DFT results

Crystal & Symmetry & System & Method & Remark & Result \\
\hline
monoclinic CdHgZnS3 & C2 & - & DFT (r2SCAN) & - & heat of formation -0.54 eV per atom \\
zircon-type scandium vanadate & I41/amd & niobium at the vanadium position, 1 out of 6 & DFT-PBEsol & - & substitution energy -0.06 eV \\
SrZn2F6 & C2/m & (010) surface, 4.0 Å film & hybrid DFT (HSE06) & - & average nearest-neighbor distance 1.996 Å; film thickness measured between the outermost atomic centers 2.965 Å; minimum interatomic distance 1.894 Å \\
hexagonal GdCo3Ga2 & P6/mmm & - & DFT (r2SCAN) & - & density of states within about 0.4 eV of the Fermi energy 0.703 states/eV per atom; spin polarization around the Fermi energy -30.83 %; maximum local spin moment 6.913 μB \\
Ga6Se5S & - & neutral vacant selenium site (site 4 of 5) in a sheet, supercell of 36 atoms & DFT (r2SCAN) & - & E_vac − E_VBM 5.72 eV \\
trigonal AgCu4Al3(11-20) & P3m1 & 4.1 Å thick film & DFT (r2SCAN) & - & average nearest-neighbor distance 2.480 Å; film thickness measured between the outermost atomic centers 2.906 Å; minimum interatomic distance 2.313 Å \\
tetragonal AgCu7 & I4/mmm & - & DFT-PBEsol & - & C33 198.8 GPa; C44 84.77 GPa; Poisson's ratio (Voigt–Reuss–Hill average) 0.341; longitudinal sound velocity v_l (polycrystalline) 4.975 km/s; transverse acoustic velocity v_T in polycrystalline form 2.444 km/s; θ_D^el 356.8 K \\
La4BiAsSe2 & P2/m & neutral As interstitial, 32-atom cell, from the pure elements & DFT (r2SCAN) & - & ΔE_f 1.72 eV \\
Ag2Cu5 & R-3m & (0001) surface, 14.8 Å film & EAM (force field) & - & γ_surf 0.90 J m-2 \\
tetragonal Na2TlNbO4(100) & I-42m & 11.8 Å thick film & DFT-PBEsol & - & conduction band minimum below the vacuum level 3.40 eV \\
trigonal Sc6PtSn2 & P31m & gallium at the tin position, 1 out of 12 & DFT-PBEsol & - & substitution energy 0.52 eV \\
monoclinic WTiO4(001) & P21 & 5.1 Å thick film & hybrid DFT (HSE06) & - & computed band gap E_g 1.33 eV \\
trigonal CsFeMo2O8 & P-3 & neutral vacant molybdenum site, supercell of 36 atoms & DFT (r2SCAN) & not the ground state & net spin magnetic moment per cell 15 μB; maximum local spin moment 4.032 μB \\
L10 TaIr & - & niobium at the tantalum position, doped with 12.5% niobium & PBEsol+DMFT & - & largest persistent d-electron local moment in the paramagnet 0.076 μB; maximum short-time (τ = 0) d-shell moment 1.694 μB \\
tetragonal Ti4CuGa5(101) & P4/m & 13.1 Å thick film & hybrid DFT (HSE06) & doubtful: it includes the strain energy of another functional's geometry & γ_surf 2.21 J m-2 \\
AgGaP2S6 & C2 & - & DFT (LDA) & - & CBM effective mass 0.32 mₑ \\
Co2PdNi5 & R3m & - & optB86b-vdW & - & density of states within about 0.4 eV of the Fermi energy 1.375 states/eV per atom; spin polarization around the Fermi energy -62.96 %; maximum local spin moment 1.712 μB \\
rhombohedral ordered ZnAl0.5Ga1.5Se4 & R-3m & - & hybrid DFT (HSE06) & - & orientationally averaged effective hole mass (harmonic average) 0.561 mₑ; energy relative to the composition-weighted average of ZnGa2Se4 and ZnAl2Se4 in their Fd-3m forms 0.920 meV per atom \\
yttrium iodide & - & 2D slab & DFT (LDA) & - & E_vac − E_VBM 6.06 eV \\
CsCl-type IrAl & - & zinc at the iridium position, 1 out of 16 & hybrid DFT (HSE06) & - & density of states within about 0.4 eV of the Fermi energy 0.112 states/eV per atom \\
orthorhombic ScIn2N3(010) & Immm & 7.0 Å thick film & HSEsol & - & computed band gap E_g 1.48 eV \\
triclinic AuAsS4 & P-1 & germanium at the arsenic position, doped with 16.7% germanium & r2SCAN+D3(BJ) & - & lattice parameter a 5.689 Å; unit-cell edge length b 7.101 Å; unit-cell edge length c 8.110 Å; average of the 4 shortest interatomic distances from the doping site 2.217 Å; relative variation of the volume per atom -1.832 % \\
hexagonal Co3PdNi2(11-20) & P-6m2 & 7.6 Å thick film & DFT (r2SCAN) & - & magnetic moment per atom 1.30 μB/atom \\
orthorhombic ZnVO3 & Cmcm & - & DFT (r2SCAN) & - & volume per atom 13.9 Å³ per atom \\
monoclinic ZnIn6P5As2 & C2 & closely spaced impurity pair & DFT-PBEsol & doubtful & pair binding energy (negative = bound) 0.124 eV \\
rhombohedral RhCo3Sb12 & R-3 & neutral rhodium-on-cobalt antisite, supercell of 32 atoms & B3PW91 & - & computed widest gap in the density of states around E_F 0.677 eV; computed electronic gap between occupied and empty levels 0.677 eV \\
tetragonal Rh5Pt2(100) & I4/mmm & 6.7 Å thick film & DFT (r2SCAN) & - & average nearest-neighbor distance 2.588 Å; film thickness measured between the outermost atomic centers 5.209 Å; minimum interatomic distance 2.561 Å \\
triclinic Ti2Pd5 & P-1 & neutral vacant titanium site, supercell of 28 atoms, under palladium-rich conditions & DFT (r2SCAN) & - & ΔE_f 0.67 eV \\
orthorhombic FeRuZn6 & Cmcm & - & HSE12s & not the ground state & magnetic moment per atom 0.41 μB/atom \\
tetragonal RhPt2Zn(100) & I4/mmm & 3.8 Å thick film & optPBE-vdW & - & work function Φ 5.44 eV \\
cubic Yb4Rh7Sb6 & Im-3m & indium at the antimony position, 1 out of 24 & DFT-PBEsol & - & substitution energy 0.67 eV \\
cubic selenium & Pm-3m & iodine at a substitutional site, 1 out of 32 & DFT (LDA) & doubtful & substitution energy 0.07 eV \\